compound & space group & functional & energy of formation [eV/atom] & experiment \\
\hline
SnTiPb$_{2}$O$_{6}$ & Amm2, No. 38 & PBE & -1.85 & - \\
KCr4F13 & I-4 & PBE+U & -2.84 & - \\
InAsAlN$_{3}$ & P2$_{1}$, No. 4 & PBE & -0.20 & - \\
BiPO4 & Cmmm & PBEsol & -1.41 & BiPO4 (monoclinic, P21/c): formation enthalpy = -1173 kJ/mol \\